crystal & space group & case & functional & remark & result \\
\hline
orthorhombic Hf₀.₅Zr₀.₅O₂(100)/amorphous SiO₂ stack & - & O atom (bonded to 1 Si at 1.61 Å and 1 Zr at 2.06 Å with an angle of 122°; 2.5 Å from the defect's centre; 0.5 Å into the amorphous SiO2 from the interface) at an O vacancy (charge -2; 1.8 Å into the orthorhombic Hf0.5Zr0.5O2 from the interface) in a stack & DFT-HSE06 & one small model of the interface; the alloy is an ordered stand-in & IAO partial charge on O in the ground state -0.88 e \\
non-crystalline In-Ga oxide of metal composition In:Ga = 1:5 & - & O atom (bonded to 1 In and 2 Ga at 1.83 to 2.10 Å), defect-free, quenched sample 2 & r2SCAN with semicore states & such values missed their lab check; a learned potential made the glass; the sign means little, as η is near 1 & ¹⁷O QCC (C_Q) 4.32 MHz \\
gaseous CF3CHFCF3 & - & name: 1,1,1,2,3,3,3-heptafluoropropane & ωB97M-V//ωB97X-D3(BJ) & - & contribution of fluorine 2p atomic orbitals to the molecular orbital that loses an electron on vertical ionization 66 %; contribution of carbon 2p atomic orbitals to the molecular orbital that loses an electron on vertical ionization 27 %; RMS radius of the vertically ionized orbital 1.8 Å \\
thermal AB-cycle ALD of CoSi (A = Co(CH₂CHCH₂)(CO)₃, B = SiH₃CH₃) on Co/Si-terminated CoSi(100) & - & doses: 10 Pa for 2 s then 100 Pa for 10 s, with 5 s purges & a mean-field microkinetic model on optB88-vdW//rev-vdW-DF2 (worse than guessing on published processes) & this model missed its lab check; growth from the precursor alone may be false; the model has no sink for the precursor's carbon, so any that stays limits growth; unlimited, CVD-like growth from an endless supply of gas, off the film's composition, with solid C favoured & net Co growth per cycle at 300 °C 29 atoms/nm²; net Si growth per cycle at 300 °C 57 atoms/nm²; net Co growth per cycle at 400 °C 740 atoms/nm²; net Si growth per cycle at 400 °C 1500 atoms/nm² \\
non-crystalline Ga-Zn oxide of metal composition Ga:Zn = 1:2 & - & O atom (bonded to 2 Ga and 1 Zn; to 2 Ga and 2 Zn without the defect; 3.30 Å from the defect) at an O vacancy (charge 0; the missing O was bonded to 1 Ga and 2 Zn; nearest metals Ga at 1.5 Å, Zn at 1.6 Å, Zn at 2.0 Å, Ga at 3.1 Å and Zn at 3.6 Å) & DFT-r2SCAN & not checked against measurements; a learned potential made the glass; with the core hole its sign may differ & initial-state ΔBE(O 1s) vs. the O mean in the defect-free film -0.09 eV; initial-state chemical shift of the O 1s XPS binding energy from the same atom's defect-free value -0.10 eV \\
isolated system of one neutral yttrium atom and one neutral technetium atom & - & lowest electronic state found, spin-unrestricted & scalar-relativistic LDA & unlike r2SCAN's & net number of unpaired spins at a separation of 0.4 Å 2 \\
gas-phase reaction Al(iPr-amd)(C2H5)2 → Al(C2H5)2 + iPr-amd & - & iPr-amd: N,N'-diisopropylacetamidinate & a collision-limit estimate on ωB97M-V//PBE0-D3(BJ) with Lindemann falloff & not checked against measurements & upper bound on the rate constant as log10(k/s⁻¹), 300 °C, 100 Pa N₂ -26.3 \\
amorphous multicomponent oxide with In, Ga and Zn cations in a mole ratio of 5:1:6 & - & O atom (bonded to 3 In and 1 Ga; 3.87 Å from the defect) at an O vacancy holding one H (charge -1; as H on metal; the missing O was bonded to 2 In and 2 Zn; nearest metals Zn at 1.8 Å, In at 2.0 Å, Zn at 2.3 Å, In at 2.7 Å and In at 3.7 Å) & LAK on r2SCAN geometries & such values missed their lab check; a learned potential made the glass; it may ionize in a larger cell; metals trap two of the electrons, and in HSE06 such forms are almost never as stable as charge +1 & ¹⁷O QCC (C_Q) -1.73 MHz \\
α-Ga₂O₃ & R3̄c & oxygen vacancies, charge +2, no free-carrier scattering, 1e20 defects/cm³ & PBEsol (partly with r2SCAN force constants) + T-matrix and Boltzmann transport & the same calculation in r2SCAN missed its lab check on dopants that give free carriers; the defect's scattering is probably a little low; the change in the bonds probably reaches beyond the atoms calculated; a lower structure may have been missed; this charge state may not be the stable one & average rate of phonon scattering by defects at 1.5 THz 4.2 ns⁻¹; average rate of phonon scattering by defects at 2 THz 14 ns⁻¹; average rate of phonon scattering by defects at 3 THz 68 ns⁻¹; average rate of phonon scattering by defects at 4 THz 75 ns⁻¹; average rate of phonon scattering by defects at 6 THz 66 ns⁻¹; average rate of phonon scattering by defects at 8 THz 130 ns⁻¹ \\
amorphous In-Zn oxide (In:Zn = 5:1) & - & Zn atom (neighbours O at 1.94, 1.96 and 1.96 Å; nearest metal In at 2.77 Å; 2.12 Å from the defect) at an O vacancy (charge +1; the missing O was bonded to 2 In and 1 Zn; nearest metals In at 1.6 Å, Zn at 2.1 Å, In at 2.5 Å, In at 2.6 Å and Zn at 2.7 Å) & DFT-r2SCAN & a learned potential made the glass; it may ionize in a larger cell; this form is never the stable one in HSE06 & integrated s spin density within the atom's PAW sphere 0.017 electrons; p-orbital spin population in the atom's PAW sphere 0.026 electrons; on-site d spin population (PAW sphere) 0.014 electrons \\
polar Pca2₁ phase of HfO₂ with 9.38 cat.% Co and compensating vacancies on 4.69% of O sites & - & stress-free, one quasi-random Hf29Co3O61 cell, uniform polarization reversal through the tetragonal structure & DFT-r2SCAN & not checked against measurements & ferroelectric switching energy barrier 22.2 meV per formula unit; energy difference between the reversed and initial states at fixed dopant positions 15.6 meV per formula unit; spontaneous polarization Ps (half the switched charge along c) 41.3 μC/cm2 \\
Ce-alloyed polar Pca2₁ Hf₀.₅Zr₀.₅O₂ with Ce on 6.25% of cation sites & - & (001) film at +2% biaxial strain, one quasi-random Hf15Zr15Ce2O64 cell, single domain, axis 1 the long one and 3 along the polarization as counted from fluorite & DFT-PBEsol & not checked against measurements & piezoelectric modulus d33,f of a laterally clamped film along the surface normal -6.47 pm/V \\